DFT results

Formula	Space group	System	Functional	Electronic DOS in a window of about ±0.2 eV centered on the Fermi energy [states/eV per atom]
InNbS4	P-6m2	+3% uniaxial strain along [11-20], other dimensions held	optB86b-vdW	1.074